First-principles data

Within GGA-PBEsol, Hg substituting for Al in InAlN2 [I-42d] (1 in 10) is found to have a lattice constant a of 4.721 Å, a lattice constant c of 9.352 Å, a mean distance from the doped site to its 4 nearest neighbours of 2.226 Å and a change in volume per atom of 2.513 %. Within GGA-PBEsol, the point defect Si_Sb in a sheet of BiSbTe3 (+0.8% in-plane biaxial strain, 25% Si doping) is found to have a work function of 4.97 eV. The (11-20) face of BaAgBi [No. 194] (9.8 Å thick film) was studied in GGA-PBEsol, where its computed smallest direct gap equals 0.336 eV. Within GGA-PBEsol, the point defect Al_Cd (site 2 of 4) in ordered CdSe0.25Te0.75 [No. 6] (1 out of 16) is found to have a substitution energy of 0.66 eV. A slab cut parallel to the (10-11) plane of Sb (around 11 angstroms thick, outermost antimony swapped out for indium) was studied in LDA, where its computed band gap equals 0.00 eV. The point defect Cr_Sn in Cd2Sn2GeO8 [No. 2] (1 out of 4) was studied in HSE06, where its computed gap between filled and empty levels equals 2.189 eV, its net spin moment of the cell equals 2 μB and its largest spin moment on one atom equals 2.163 μB. Within PBE+D3(BJ), the point defect As_Se in ordered AlSe0.25S0.75 [No. 156] (1 out of 4) (remark: doubtful) is found to have a substitution energy of 2.18 eV. ordered In0.5Al0.375Ga0.125S0.375Se0.625 [No. 6] was studied in PBE+D3(BJ), where its volume equals 25.8 Å³ per atom. FePd [No. 166] was studied in GGA-PBE, where its density of states within about 0.2 eV of the Fermi level equals 0.910 states/eV per atom, its mean Fermi velocity equals 3.729 10⁵ m/s, its spin polarisation near the Fermi level equals -69.11 % and its largest spin moment on one atom equals 2.918 μB. When FePd (P4/mmm) is measured, the ordered moment is 2.9 μB (for Fe, neutron diffraction). A neutral Te vacancy (site 3 of 3) in SnGe2Te3 [Cm] (24-atom cell, from the pure elements) was studied in GGA-PBE, where its formation energy equals 2.08 eV. The (11-20) surface of ZrTi2NbN4 [R3m] (4.6 Å film) was studied in MACE-MPA-0 (machine-learned potential), where its surface energy equals 2.44 J/m². ordered In0.5Ga0.5Se [No. 10] was studied in SevenNet-l3i5 (machine-learned potential), where its volume equals 24.5 Å³ per atom. Within LDA, the point defect Si_Zr⁰ in reidite (ZrSiO4) [No. 88] (relative to the pure elements, supercell of 24 atoms) (remark: doubtful: it includes the strain energy of another functional's geometry) is found to have a formation energy of 6.55 eV. Within GGA-PBE, the (10-10) face of NiAgCu2 [No. 164] (9.2 Å thick film) is found to have a surface energy of 0.99 J/m². The (110) surface of Na3Bi [Fm-3m] (8.1 Å film) was studied in r²SCAN (remark: doubtful: it includes the strain energy of another functional's geometry), where its surface energy equals 0.44 J/m². WMoCuAl5 [No. 123] was studied in LDA (remark: doubtful: it includes the strain energy of another functional's geometry), where its formation energy equals -0.20 eV per atom.